Relaxed structures from a DFT study of a Ga vacancy near the interface of pseudomorphic Al0.25Ga0.75N on GaN(0001)

They can include metastable forms and reference structures, such as a clean host or a free molecule. Learned potentials proposed many of the starting structures, and made any amorphous part.

A periodic cell (Al20Ga139N160, net moment 3 μB), relaxed in HSE06:
319
Lattice="12.7344 0 0 0 11.0283 0 0 0 25.7721" pbc="T T T"
N 3.183 1.839 0.666
N 6.367 1.841 0.71
N 9.549 1.839 0.666
N 12.733 1.841 0.71
N 1.589 4.593 0.709
N 4.777 4.594 0.711
N 7.956 4.595 0.713
N 11.143 4.594 0.711
N 3.183 7.354 0.711
N 6.367 7.352 0.667
N 9.549 7.354 0.711
N 12.732 7.352 0.667
N 1.593 10.108 0.711
N 4.773 10.108 0.711
N 7.96 10.109 0.711
N 11.139 10.108 0.711
Ga 1.595 0.923 1.33
Ga 4.771 0.923 1.33
Ga 7.962 0.922 1.334
Ga 11.135 0.923 1.33
Ga 3.183 3.672 1.332
Ga 6.366 3.676 1.347
Ga 9.549 3.671 1.335
Ga 12.733 3.677 1.345
Ga 1.586 6.434 1.33
Ga 4.78 6.435 1.333
Ga 7.953 6.436 1.335
Ga 11.145 6.435 1.333
Ga 3.183 9.19 1.344
Ga 6.367 9.184 1.332
Ga 9.548 9.19 1.345
Ga 12.732 9.184 1.331
N 1.592 0.921 3.291
N 4.775 0.922 3.287
N 7.96 0.92 3.292
N 11.137 0.921 3.287
N 3.183 3.676 3.29
N 6.367 3.677 3.301
N 9.549 3.675 3.293
N 12.732 3.678 3.298
N 1.589 6.43 3.287
N 4.778 6.433 3.29
N 7.956 6.435 3.294
N 11.141 6.433 3.29
N 3.183 9.189 3.299
N 6.368 9.187 3.29
N 9.548 9.189 3.298
N 12.732 9.187 3.291
Ga 3.187 1.84 3.924
Ga 6.367 1.838 3.929
Ga 9.548 1.839 3.932
Ga 12.729 1.839 3.921
Ga 1.591 4.593 3.93
Ga 4.774 4.595 3.93
Ga 7.959 4.597 3.93
Ga 11.14 4.596 3.93
Ga -0.001 7.347 3.924
Ga 3.182 7.345 3.921
Ga 6.366 7.353 3.934
Ga 9.55 7.352 3.931
Ga 1.59 10.109 3.913
Ga 4.779 10.112 3.92
Ga 7.957 10.11 3.929
Ga 11.138 10.112 3.921
N 3.188 1.837 5.877
N 6.367 1.839 5.887
N 9.549 1.84 5.888
N 12.728 1.836 5.875
N 1.591 4.59 5.888
N 4.774 4.595 5.887
N 7.958 4.598 5.888
N 11.142 4.595 5.887
N 0.002 7.346 5.878
N 3.179 7.345 5.875
N 6.364 7.354 5.89
N 9.552 7.354 5.889
N 1.591 10.108 5.884
N 4.777 10.114 5.875
N 7.958 10.11 5.887
N 11.14 10.114 5.876
Ga 1.59 0.914 6.489
Ga 4.776 0.919 6.521
Ga 7.957 0.919 6.524
Ga 11.14 0.919 6.521
Ga 3.184 3.673 6.525
Ga 6.367 3.678 6.524
Ga 9.549 3.678 6.524
Ga 12.731 3.672 6.525
Ga 1.591 6.428 6.521
Ga 4.772 6.433 6.525
Ga 7.958 6.436 6.526
Ga 11.143 6.433 6.526
Ga 0.002 9.192 6.489
Ga 3.18 9.19 6.487
Ga 6.365 9.193 6.525
Ga 9.551 9.193 6.525
N 1.59 1.134 8.411
N 3.372 9.079 8.41
N 12.546 9.081 8.41
N 4.784 0.924 8.479
N 7.957 0.92 8.48
N 11.132 0.923 8.479
N 3.191 3.68 8.482
N 6.37 3.678 8.483
N 9.545 3.677 8.48
N 12.725 3.678 8.484
N 1.59 6.419 8.479
N 4.778 6.427 8.481
N 7.958 6.437 8.481
N 11.137 6.426 8.482
N 6.372 9.194 8.481
N 9.543 9.194 8.483
Ga 3.219 1.843 9.145
Ga 6.374 1.843 9.123
Ga 9.541 1.843 9.121
Ga 12.696 1.841 9.148
Ga 1.591 4.58 9.123
Ga 4.781 4.595 9.125
Ga 7.959 4.601 9.121
Ga 11.132 4.594 9.125
Ga 0.01 7.315 9.145
Ga 3.17 7.313 9.146
Ga 6.365 7.356 9.118
Ga 9.551 7.355 9.121
Ga 4.799 10.138 9.147
Ga 7.957 10.114 9.125
Ga 11.12 10.137 9.148
N 3.189 1.843 11.08
N 6.367 1.836 11.078
N 9.548 1.838 11.073
N 12.725 1.84 11.085
N 1.593 4.595 11.078
N 4.774 4.597 11.079
N 7.96 4.598 11.077
N 11.136 4.597 11.079
N 3.183 7.341 11.084
N 12.732 7.343 11.08
N 6.366 7.354 11.072
N 9.549 7.351 11.077
N 4.783 10.115 11.084
N 7.955 10.111 11.079
N 11.136 10.115 11.085
N 1.587 10.111 11.176
Ga 1.592 0.903 11.692
Ga 4.773 0.921 11.728
Ga 7.959 0.92 11.72
Ga 11.138 0.921 11.729
Ga 3.182 3.676 11.722
Ga 6.367 3.676 11.708
Ga 9.548 3.674 11.719
Ga 12.732 3.678 11.711
Ga 1.588 6.433 11.727
Ga 4.778 6.435 11.722
Ga 7.955 6.436 11.717
Ga 11.14 6.434 11.722
Ga 0.013 9.197 11.692
Ga 3.167 9.199 11.679
Ga 6.366 9.187 11.722
Ga 9.548 9.19 11.711
N 1.62 0.948 13.677
N 4.745 0.938 13.682
N 7.987 0.937 13.678
N 11.109 0.937 13.683
N 3.183 3.645 13.68
N 9.548 3.641 13.678
N 6.366 3.676 13.654
N 12.731 3.679 13.656
N 1.56 6.449 13.682
N 4.807 6.449 13.679
N 11.168 6.449 13.679
N 7.927 6.45 13.677
N 3.191 9.185 13.651
N 6.368 9.155 13.679
N 9.546 9.19 13.656
N 12.723 9.15 13.677
Ga 0.002 1.84 14.293
Al 3.179 1.839 14.279
Ga 6.366 1.84 14.297
Al 9.549 1.838 14.283
Ga 1.588 4.594 14.297
Ga 4.776 4.595 14.296
Ga 7.956 4.595 14.294
Ga 11.141 4.594 14.296
Ga 3.184 7.357 14.292
Al 6.366 7.352 14.281
Ga 9.549 7.354 14.295
Al 12.731 7.354 14.279
Ga 1.591 10.108 14.266
Ga 4.77 10.105 14.292
Ga 7.959 10.109 14.296
Ga 11.141 10.105 14.293
N 3.183 1.839 16.175
N 9.548 1.839 16.177
N 6.366 7.352 16.176
N 12.732 7.35 16.175
N 1.62 10.092 16.239
N 6.367 1.874 16.252
N 12.732 1.874 16.251
N 1.56 4.577 16.252
N 4.805 4.578 16.251
N 7.927 4.578 16.25
N 11.17 4.578 16.252
N 3.182 7.386 16.25
N 9.549 7.387 16.251
N 4.745 10.092 16.25
N 7.988 10.092 16.252
N 11.109 10.092 16.251
Ga 1.597 0.92 16.845
Al 6.366 3.677 16.849
Al 12.732 3.675 16.849
Ga 0.001 9.183 16.845
Al 3.179 9.191 16.842
Al 9.55 9.191 16.849
Ga 4.766 0.923 16.851
Ga 7.965 0.923 16.854
Ga 11.134 0.923 16.851
Ga 3.182 3.667 16.853
Ga 9.549 3.668 16.853
Ga 1.583 6.437 16.851
Ga 4.78 6.438 16.852
Ga 7.95 6.438 16.853
Ga 11.148 6.438 16.852
Ga 6.365 9.183 16.852
N 6.365 3.676 18.742
N 12.732 3.676 18.741
N 3.181 9.191 18.737
N 9.549 9.19 18.741
N 1.623 0.938 18.806
N 4.742 0.938 18.809
N 7.99 0.938 18.811
N 11.108 0.938 18.809
N 3.182 3.639 18.81
N 9.549 3.639 18.81
N 1.558 6.452 18.809
N 4.806 6.452 18.81
N 7.925 6.452 18.81
N 11.173 6.452 18.81
N 6.365 9.153 18.81
N 12.733 9.153 18.806
Ga -0.001 1.845 19.41
Al 3.181 1.838 19.409
Ga 6.365 1.846 19.412
Al 9.55 1.838 19.411
Ga 1.583 4.592 19.411
Ga 4.78 4.592 19.412
Ga 7.951 4.591 19.413
Ga 11.148 4.591 19.412
Ga 3.182 7.361 19.41
Al 6.365 7.352 19.411
Ga 9.549 7.36 19.412
Al 12.733 7.353 19.409
Ga 1.597 10.106 19.409
Ga 4.766 10.105 19.41
Ga 7.964 10.105 19.412
Ga 11.135 10.105 19.41
N 3.182 1.838 21.3
N 9.55 1.838 21.301
N 6.366 7.352 21.301
N 12.733 7.353 21.3
N 6.366 1.875 21.371
N 12.733 1.875 21.369
N 1.558 4.577 21.37
N 4.806 4.577 21.37
N 7.925 4.577 21.371
N 11.173 4.577 21.37
N 3.182 7.39 21.369
N 9.549 7.389 21.371
N 1.623 10.091 21.369
N 4.741 10.091 21.369
N 7.99 10.091 21.371
N 11.109 10.091 21.369
Ga 1.598 0.923 21.971
Ga 4.766 0.923 21.971
Ga 7.965 0.923 21.971
Ga 11.134 0.923 21.971
Ga 3.182 3.667 21.971
Al 6.366 3.676 21.973
Ga 9.549 3.668 21.972
Al 12.733 3.676 21.972
Ga 1.583 6.438 21.971
Ga 4.781 6.438 21.971
Ga 7.95 6.438 21.972
Ga 11.149 6.438 21.971
Al 3.182 9.19 21.972
Ga 6.365 9.182 21.971
Al 9.549 9.19 21.973
Ga 12.733 9.182 21.971
N 1.625 0.939 23.929
N 4.74 0.939 23.929
N 7.992 0.939 23.929
N 11.107 0.939 23.929
N 3.182 3.636 23.928
N 9.549 3.637 23.929
N 6.366 3.676 23.867
N 12.732 3.676 23.866
N 1.556 6.453 23.928
N 4.808 6.453 23.929
N 7.923 6.453 23.929
N 11.175 6.453 23.929
N 3.182 9.19 23.866
N 6.366 9.15 23.929
N 9.549 9.19 23.867
N 12.733 9.151 23.929
Al 3.182 1.838 24.538
Ga 6.366 1.843 24.529
Al 9.549 1.839 24.538
Ga 12.733 1.843 24.528
Ga 1.586 4.592 24.527
Ga 4.779 4.593 24.529
Ga 7.953 4.593 24.53
Ga 11.145 4.593 24.529
Ga 3.183 7.357 24.528
Al 6.366 7.352 24.539
Ga 9.549 7.357 24.529
Al 12.733 7.352 24.538
Ga 1.595 10.107 24.528
Ga 4.77 10.107 24.528
Ga 7.962 10.107 24.529
Ga 11.137 10.107 24.528

A periodic cell (Al20Ga139N160, net moment 1 μB), relaxed in HSE06:
319
Lattice="12.7344 0 0 0 11.0283 0 0 0 25.7721" pbc="T T T"
N -0.001 1.84 0.71
N 3.183 1.838 0.665
N 6.367 1.841 0.71
N 9.548 1.838 0.666
N 1.589 4.593 0.708
N 4.777 4.594 0.71
N 7.956 4.594 0.712
N 11.142 4.593 0.71
N 3.183 7.353 0.708
N 6.366 7.352 0.666
N 9.548 7.354 0.71
N 12.733 7.351 0.666
N 1.592 10.107 0.709
N 4.773 10.107 0.708
N 7.959 10.108 0.71
N 11.139 10.107 0.71
Ga 1.596 0.921 1.332
Ga 4.771 0.92 1.333
Ga 7.962 0.921 1.335
Ga 11.135 0.922 1.33
Ga -0.001 3.677 1.345
Ga 3.183 3.671 1.333
Ga 6.365 3.676 1.349
Ga 9.549 3.671 1.335
Ga 1.587 6.435 1.333
Ga 4.779 6.436 1.336
Ga 7.952 6.436 1.337
Ga 11.145 6.435 1.333
Ga -0.001 9.184 1.332
Ga 3.183 9.189 1.345
Ga 6.365 9.184 1.336
Ga 9.547 9.189 1.346
N 1.593 0.92 3.289
N 4.775 0.918 3.286
N 7.959 0.919 3.292
N 11.136 0.921 3.286
N 3.184 3.676 3.288
N 6.365 3.676 3.3
N 9.548 3.674 3.292
N 12.733 3.678 3.297
N 1.591 6.432 3.287
N 4.776 6.435 3.291
N 7.954 6.435 3.294
N 11.14 6.433 3.289
N 3.183 9.189 3.293
N 6.364 9.188 3.291
N 9.546 9.189 3.298
N 12.732 9.187 3.289
Ga 3.188 1.84 3.922
Ga 6.365 1.837 3.929
Ga 9.547 1.838 3.931
Ga 12.73 1.838 3.918
Ga 1.593 4.595 3.928
Ga 4.774 4.598 3.931
Ga 7.957 4.596 3.93
Ga 11.14 4.595 3.928
Ga 0 7.346 3.922
Ga 3.182 7.353 3.934
Ga 6.363 7.354 3.936
Ga 9.548 7.351 3.929
Ga 1.595 10.106 3.921
Ga 4.772 10.108 3.934
Ga 7.953 10.109 3.93
Ga 11.138 10.111 3.918
N 3.19 1.838 5.873
N 6.368 1.839 5.886
N 9.549 1.839 5.888
N 12.728 1.838 5.873
N 1.592 4.59 5.886
N 4.775 4.596 5.886
N 7.958 4.597 5.887
N 11.142 4.594 5.886
N 0.002 7.344 5.874
N 3.178 7.351 5.88
N 6.364 7.354 5.89
N 9.551 7.353 5.888
N 1.592 10.107 5.879
N 4.771 10.112 5.88
N 7.956 10.109 5.886
N 11.137 10.113 5.874
Ga 1.594 0.908 6.473
Ga 4.777 0.912 6.52
Ga 7.956 0.917 6.52
Ga 11.141 0.918 6.513
Ga 0 3.673 6.518
Ga 3.187 3.672 6.519
Ga 6.365 3.677 6.523
Ga 9.548 3.678 6.52
Ga 1.597 6.432 6.52
Ga 4.766 6.439 6.53
Ga 7.955 6.436 6.523
Ga 11.144 6.434 6.519
Ga 0.009 9.192 6.473
Ga 6.355 9.194 6.53
Ga 9.548 9.192 6.519
Ga 3.179 9.191 6.585
N 1.59 1.155 8.396
N 12.527 9.071 8.396
N 4.789 0.916 8.478
N 7.962 0.918 8.478
N 11.133 0.925 8.478
N 3.193 3.676 8.479
N 6.373 3.67 8.482
N 9.547 3.676 8.478
N 12.73 3.681 8.482
N 1.598 6.418 8.478
N 4.779 6.419 8.483
N 7.96 6.435 8.481
N 11.138 6.425 8.479
N 3.232 9.158 8.47
N 6.378 9.195 8.482
N 9.546 9.192 8.482
Ga 3.234 1.84 9.127
Ga 6.372 1.832 9.115
Ga 9.538 1.844 9.114
Ga 12.69 1.851 9.137
Ga 1.603 4.589 9.114
Ga 4.784 4.6 9.114
Ga 7.957 4.599 9.114
Ga 11.133 4.594 9.115
Ga 0.02 7.305 9.127
Ga 3.178 7.393 9.102
Ga 6.358 7.358 9.105
Ga 9.549 7.352 9.114
Ga 4.733 10.091 9.103
Ga 7.947 10.111 9.115
Ga 11.108 10.141 9.138
N 3.192 1.84 11.073
N 6.369 1.833 11.076
N 9.552 1.837 11.071
N 12.726 1.839 11.081
N 1.595 4.592 11.076
N 4.779 4.591 11.075
N 7.963 4.595 11.074
N 11.137 4.594 11.074
N 0 7.34 11.072
N 3.187 7.336 11.075
N 9.552 7.35 11.074
N 6.369 7.352 11.067
N 4.788 10.112 11.075
N 7.959 10.113 11.075
N 11.137 10.115 11.081
N 1.585 10.111 11.349
Ga 4.78 0.912 11.717
Ga 7.96 0.919 11.715
Ga 11.135 0.923 11.728
Ga 1.596 0.976 11.725
Ga 3.191 3.681 11.715
Ga 6.37 3.673 11.701
Ga 9.547 3.673 11.714
Ga 12.732 3.687 11.706
Ga 1.599 6.431 11.717
Ga 4.783 6.429 11.707
Ga 7.955 6.433 11.709
Ga 11.137 6.427 11.715
Ga 3.231 9.161 11.69
Ga 6.371 9.187 11.708
Ga 9.539 9.187 11.705
Ga 12.686 9.156 11.725
N 1.621 0.947 13.686
N 4.746 0.936 13.678
N 7.99 0.935 13.676
N 11.111 0.936 13.682
N 3.185 3.641 13.675
N 9.55 3.64 13.675
N 6.369 3.674 13.651
N 12.733 3.676 13.652
N 1.561 6.448 13.677
N 4.808 6.448 13.672
N 7.93 6.449 13.672
N 11.171 6.448 13.674
N 12.724 9.149 13.685
N 3.19 9.185 13.653
N 6.369 9.154 13.673
N 9.55 9.189 13.652
Al 3.19 1.841 14.284
Ga 6.369 1.84 14.293
Al 9.548 1.838 14.281
Ga 12.73 1.844 14.3
Ga 1.591 4.592 14.293
Ga 4.78 4.594 14.291
Ga 7.957 4.594 14.291
Ga 11.142 4.593 14.294
Al -0.001 7.344 14.284
Ga 3.186 7.349 14.292
Al 6.368 7.351 14.275
Ga 9.549 7.352 14.292
Ga 1.596 10.106 14.284
Ga 4.778 10.107 14.292
Ga 7.959 10.107 14.292
Ga 11.134 10.108 14.3
N 3.185 1.838 16.176
N 9.55 1.838 16.175
N 6.368 1.872 16.248
N 1.561 4.576 16.248
N 4.806 4.577 16.247
N 7.929 4.577 16.247
N 11.172 4.577 16.249
N 0 7.349 16.175
N 3.184 7.385 16.248
N 6.367 7.351 16.171
N 9.551 7.386 16.247
N 1.622 10.091 16.242
N 4.746 10.091 16.248
N 7.989 10.091 16.248
N 12.733 1.873 16.252
N 11.111 10.091 16.252
Al -0.001 3.676 16.85
Al 6.367 3.675 16.847
Al 3.183 9.189 16.845
Al 9.549 9.188 16.849
Ga 1.599 0.921 16.851
Ga 4.769 0.922 16.852
Ga 7.966 0.922 16.852
Ga 11.134 0.923 16.855
Ga 3.184 3.668 16.853
Ga 9.55 3.667 16.853
Ga 1.585 6.435 16.852
Ga 4.784 6.436 16.851
Ga 7.951 6.436 16.851
Ga 11.148 6.436 16.853
Ga 0.001 9.181 16.851
Ga 6.367 9.18 16.851
N -0.001 3.676 18.74
N 6.367 3.675 18.738
N 3.183 9.19 18.737
N 9.55 9.189 18.74
N 1.624 0.937 18.807
N 4.743 0.937 18.808
N 7.991 0.937 18.808
N 11.109 0.937 18.809
N 3.183 3.638 18.808
N 9.55 3.638 18.808
N 1.559 6.451 18.808
N 4.808 6.451 18.807
N 7.926 6.451 18.807
N 11.174 6.451 18.808
N 0 9.152 18.807
N 6.367 9.152 18.807
Ga 0 1.845 19.413
Al 3.183 1.837 19.41
Ga 6.367 1.845 19.412
Al 9.55 1.837 19.412
Ga 1.585 4.59 19.413
Ga 4.782 4.591 19.412
Ga 7.951 4.59 19.412
Ga 11.148 4.59 19.413
Al 0 7.351 19.411
Ga 3.184 7.359 19.411
Al 6.367 7.351 19.41
Ga 9.55 7.359 19.413
Ga 1.598 10.104 19.412
Ga 4.768 10.104 19.411
Ga 7.965 10.104 19.412
Ga 11.135 10.104 19.412
N 3.183 1.837 21.299
N 9.55 1.838 21.3
N -0.001 7.352 21.299
N 6.367 7.351 21.299
N -0.001 1.874 21.369
N 6.367 1.875 21.369
N 1.559 4.576 21.369
N 4.807 4.576 21.368
N 7.926 4.576 21.369
N 11.174 4.576 21.369
N 3.183 7.389 21.368
N 9.55 7.389 21.369
N 1.623 10.09 21.368
N 4.742 10.09 21.368
N 7.99 10.09 21.369
N 11.109 10.09 21.369
Ga 1.599 0.923 21.972
Ga 4.767 0.923 21.972
Ga 7.966 0.923 21.973
Ga 11.134 0.923 21.973
Al -0.001 3.675 21.973
Ga 3.183 3.667 21.972
Al 6.366 3.676 21.974
Ga 9.55 3.667 21.973
Ga 1.584 6.437 21.972
Ga 4.782 6.437 21.972
Ga 7.95 6.437 21.973
Ga 11.149 6.437 21.973
Ga -0.001 9.181 21.972
Al 3.183 9.189 21.973
Ga 6.366 9.181 21.972
Al 9.55 9.189 21.974
N 1.625 0.938 23.928
N 4.74 0.938 23.927
N 7.992 0.938 23.928
N 11.107 0.938 23.928
N 3.183 3.636 23.927
N 9.549 3.636 23.928
N 6.366 3.676 23.866
N 12.733 3.676 23.865
N 1.556 6.452 23.927
N 4.809 6.452 23.927
N 7.923 6.452 23.928
N 11.175 6.452 23.928
N 6.366 9.15 23.927
N 12.733 9.15 23.928
N 3.182 9.19 23.865
N 9.549 9.19 23.866
Ga -0.001 1.843 24.53
Al 3.183 1.838 24.539
Ga 6.366 1.843 24.53
Al 9.549 1.838 24.539
Ga 1.587 4.592 24.529
Ga 4.779 4.593 24.53
Ga 7.953 4.592 24.532
Ga 11.145 4.592 24.53
Al -0.001 7.351 24.539
Ga 3.183 7.356 24.529
Al 6.366 7.352 24.54
Ga 9.549 7.356 24.531
Ga 1.595 10.106 24.53
Ga 4.77 10.106 24.529
Ga 7.962 10.106 24.531
Ga 11.137 10.106 24.53

A periodic cell (Al20Ga139N160, charge -1, net moment 2 μB), relaxed in HSE06:
319
Lattice="12.7344 0 0 0 11.0283 0 0 0 25.7721" pbc="T T T"
N 3.181 1.838 0.663
N 6.366 1.84 0.709
N 9.546 1.838 0.663
N 12.731 1.84 0.706
N 1.587 4.592 0.705
N 4.775 4.593 0.709
N 7.954 4.594 0.711
N 11.141 4.593 0.707
N 12.731 7.35 0.66
N 3.182 7.353 0.707
N 6.365 7.351 0.665
N 9.547 7.353 0.707
N 1.591 10.107 0.705
N 4.771 10.107 0.708
N 7.958 10.108 0.708
N 11.137 10.107 0.705
Ga 1.593 0.921 1.332
Ga 4.769 0.922 1.332
Ga 7.961 0.921 1.337
Ga 11.133 0.921 1.331
Ga 3.18 3.671 1.334
Ga 9.548 3.67 1.338
Ga 12.731 3.676 1.347
Ga 1.583 6.433 1.331
Ga 4.779 6.435 1.335
Ga 7.952 6.436 1.339
Ga 11.143 6.435 1.335
Ga 3.18 9.189 1.346
Ga 6.366 9.183 1.335
Ga 9.547 9.189 1.348
Ga 12.73 9.183 1.331
Ga 6.365 3.676 1.351
N 1.589 0.919 3.286
N 4.773 0.92 3.284
N 7.957 0.918 3.291
N 11.134 0.92 3.281
N 3.18 3.675 3.288
N 6.364 3.675 3.301
N 9.547 3.673 3.292
N 12.73 3.677 3.294
N 1.586 6.429 3.281
N 4.777 6.431 3.288
N 7.954 6.434 3.294
N 11.138 6.432 3.286
N 3.18 9.187 3.294
N 6.365 9.186 3.289
N 9.545 9.188 3.294
N 12.728 9.185 3.28
Ga 3.182 1.838 3.927
Ga 6.365 1.836 3.934
Ga 9.548 1.836 3.938
Ga 12.725 1.837 3.923
Ga 1.588 4.594 3.935
Ga 4.771 4.594 3.935
Ga 7.958 4.596 3.937
Ga 11.138 4.597 3.937
Ga 3.178 7.343 3.923
Ga 12.731 7.349 3.934
Ga 6.364 7.352 3.939
Ga 9.55 7.352 3.938
Ga 1.581 10.104 3.923
Ga 4.775 10.11 3.924
Ga 7.957 10.107 3.936
Ga 11.139 10.109 3.931
N 3.184 1.836 5.875
N 6.363 1.837 5.888
N 9.544 1.838 5.888
N 12.723 1.835 5.87
N 1.588 4.587 5.888
N 4.77 4.594 5.888
N 7.955 4.597 5.89
N 11.138 4.593 5.887
N 0.001 7.34 5.868
N 3.176 7.342 5.871
N 6.361 7.352 5.892
N 9.55 7.352 5.889
N 1.581 10.103 5.874
N 4.774 10.112 5.873
N 7.954 10.108 5.887
N 11.134 10.115 5.866
Ga 1.582 0.902 6.481
Ga 4.77 0.916 6.525
Ga 7.956 0.916 6.529
Ga 11.138 0.91 6.527
Ga 3.178 3.67 6.531
Ga 6.364 3.677 6.529
Ga 9.549 3.675 6.532
Ga 12.727 3.668 6.53
Ga 1.581 6.431 6.528
Ga 4.766 6.434 6.53
Ga 7.959 6.437 6.532
Ga 11.148 6.437 6.54
Ga 3.164 9.191 6.481
Ga 6.361 9.193 6.531
Ga 9.557 9.194 6.539
Ga 12.719 9.181 6.572
N 1.591 1.163 8.395
N 3.393 9.068 8.396
N 12.635 9.131 8.427
N 4.779 0.924 8.482
N 7.95 0.918 8.483
N 11.127 0.915 8.478
N 3.186 3.681 8.486
N 6.365 3.677 8.486
N 9.541 3.667 8.485
N 12.722 3.671 8.486
N 1.583 6.418 8.479
N 4.773 6.427 8.485
N 7.953 6.434 8.485
N 11.131 6.409 8.486
N 6.364 9.194 8.485
N 9.527 9.196 8.488
Ga 6.373 1.841 9.126
Ga 9.546 1.828 9.121
Ga 1.579 4.59 9.124
Ga 4.776 4.597 9.127
Ga 7.96 4.599 9.122
Ga 11.131 4.596 9.125
Ga 3.154 7.313 9.149
Ga 0.001 7.4 9.109
Ga 6.362 7.355 9.12
Ga 9.56 7.358 9.113
Ga 7.961 10.108 9.127
Ga 11.191 10.086 9.112
Ga 3.218 1.848 9.155
Ga 12.686 1.829 9.151
Ga 4.797 10.139 9.158
N 3.192 1.849 11.087
N 6.367 1.837 11.083
N 9.548 1.837 11.076
N 12.729 1.84 11.089
N 1.592 4.597 11.082
N 4.774 4.599 11.083
N 7.96 4.597 11.08
N 11.136 4.595 11.083
N 3.184 7.345 11.088
N 12.732 7.349 11.073
N 6.366 7.354 11.075
N 9.549 7.35 11.076
N 4.787 10.116 11.093
N 7.955 10.111 11.084
N 11.141 10.112 11.078
N 1.607 10.125 11.213
Ga 1.595 0.887 11.705
Ga 4.77 0.921 11.731
Ga 7.962 0.919 11.718
Ga 11.143 0.908 11.717
Ga 3.18 3.679 11.723
Ga 6.367 3.678 11.707
Ga 9.551 3.672 11.716
Ga 12.732 3.675 11.708
Ga 1.579 6.443 11.716
Ga 4.774 6.44 11.72
Ga 7.96 6.438 11.712
Ga 11.151 6.442 11.708
Ga 0.043 9.214 11.668
Ga 3.151 9.212 11.692
Ga 6.368 9.189 11.723
Ga 9.562 9.194 11.697
N 4.746 0.939 13.69
N 7.988 0.938 13.681
N 11.111 0.938 13.683
N 1.622 0.964 13.701
N 3.186 3.648 13.685
N 9.548 3.641 13.68
N 6.368 3.676 13.657
N 12.731 3.681 13.659
N 4.81 6.449 13.682
N 11.169 6.449 13.678
N 1.562 6.451 13.683
N 7.929 6.451 13.678
N 12.72 9.148 13.686
N 3.206 9.179 13.675
N 6.372 9.156 13.684
N 9.548 9.191 13.653
Ga 1.593 10.11 14.241
Ga 0.002 1.842 14.292
Al 3.18 1.843 14.284
Ga 6.368 1.84 14.294
Al 9.553 1.837 14.277
Ga 1.588 4.598 14.291
Ga 4.778 4.596 14.293
Ga 7.958 4.596 14.29
Ga 11.142 4.598 14.289
Ga 3.185 7.356 14.293
Al 6.368 7.353 14.278
Ga 9.553 7.357 14.286
Al 12.731 7.359 14.272
Ga 4.774 10.105 14.296
Ga 7.964 10.108 14.29
Ga 11.148 10.103 14.284
N 3.189 1.842 16.184
N 9.549 1.84 16.176
N -0.001 7.349 16.176
N 6.368 7.353 16.177
N 9.55 7.388 16.25
N 1.623 10.093 16.235
N 6.369 1.875 16.254
N 12.73 1.876 16.256
N 1.561 4.577 16.253
N 4.807 4.579 16.254
N 7.928 4.579 16.251
N 11.171 4.579 16.251
N 3.184 7.383 16.257
N 4.75 10.095 16.259
N 7.99 10.093 16.252
N 11.109 10.094 16.252
Ga 1.598 0.918 16.836
Ga 7.967 0.923 16.849
Ga 11.135 0.922 16.847
Al 6.367 3.677 16.847
Ga 9.551 3.669 16.848
Al 12.733 3.676 16.845
Ga 1.583 6.437 16.848
Ga 7.953 6.439 16.848
Ga 11.15 6.439 16.846
Ga 0.004 9.186 16.834
Al 3.179 9.193 16.834
Al 9.552 9.191 16.844
Ga 4.769 0.924 16.851
Ga 3.183 3.67 16.851
Ga 4.782 6.438 16.85
Ga 6.368 9.184 16.85
N 6.367 3.677 18.742
N 12.733 3.678 18.741
N 3.183 9.191 18.735
N 9.549 9.19 18.74
N 1.624 0.938 18.804
N 4.743 0.939 18.812
N 7.991 0.938 18.81
N 11.108 0.938 18.809
N 3.183 3.64 18.812
N 9.549 3.639 18.809
N 1.558 6.452 18.81
N 4.808 6.452 18.811
N 7.926 6.452 18.809
N 11.173 6.452 18.809
N -0.001 9.153 18.803
N 6.367 9.152 18.811
Ga 0 1.845 19.404
Al 3.181 1.838 19.405
Ga 6.367 1.846 19.41
Al 9.55 1.838 19.408
Ga 1.584 4.592 19.408
Ga 4.781 4.592 19.41
Ga 7.952 4.592 19.409
Ga 11.148 4.592 19.408
Al -0.001 7.354 19.404
Ga 3.182 7.362 19.405
Al 6.367 7.352 19.409
Ga 9.55 7.36 19.408
Ga 1.597 10.106 19.402
Ga 4.767 10.105 19.406
Ga 7.965 10.105 19.409
Ga 11.137 10.105 19.404
N 3.182 1.838 21.298
N 9.549 1.839 21.299
N 6.366 7.352 21.3
N 12.733 7.352 21.297
N 6.366 1.876 21.37
N 12.733 1.875 21.366
N 1.558 4.576 21.369
N 4.807 4.577 21.37
N 7.925 4.577 21.369
N 11.173 4.577 21.368
N 3.183 7.39 21.367
N 9.549 7.389 21.368
N 1.623 10.091 21.365
N 4.742 10.09 21.367
N 7.99 10.091 21.369
N 11.109 10.09 21.366
Ga 1.597 0.923 21.967
Ga 4.766 0.923 21.968
Ga 7.965 0.923 21.97
Ga 11.134 0.923 21.967
Ga 3.182 3.667 21.969
Al 6.366 3.676 21.972
Ga 9.549 3.668 21.97
Al 12.732 3.676 21.969
Ga 1.583 6.438 21.967
Ga 4.781 6.438 21.969
Ga 7.95 6.437 21.97
Ga 11.149 6.438 21.968
Al 3.182 9.19 21.969
Ga 6.365 9.182 21.969
Al 9.549 9.19 21.97
Ga 12.733 9.182 21.966
N 1.624 0.939 23.924
N 4.739 0.938 23.926
N 7.991 0.938 23.926
N 11.105 0.939 23.925
N 3.182 3.636 23.925
N 9.548 3.636 23.927
N 6.365 3.676 23.865
N 12.731 3.676 23.862
N 1.555 6.452 23.924
N 4.808 6.452 23.926
N 7.922 6.452 23.927
N 11.174 6.452 23.925
N 6.365 9.15 23.926
N 3.181 9.19 23.863
N 9.548 9.189 23.863
N 12.732 9.15 23.924
Al 3.181 1.838 24.537
Ga 6.365 1.843 24.529
Al 9.548 1.838 24.538
Ga 12.732 1.843 24.527
Ga 1.585 4.592 24.526
Ga 4.778 4.592 24.529
Ga 7.953 4.592 24.532
Ga 11.144 4.592 24.529
Ga 3.181 7.356 24.528
Al 6.365 7.352 24.539
Ga 9.549 7.357 24.529
Al 12.732 7.351 24.536
Ga 1.594 10.106 24.527
Ga 4.769 10.106 24.528
Ga 7.961 10.106 24.529
Ga 11.136 10.106 24.527
